Calculated properties

compound, symmetry, functional, computed band gap [eV]
W2Mo3, "I4/mmm, No. 139", GGA-PBEsol, 0.00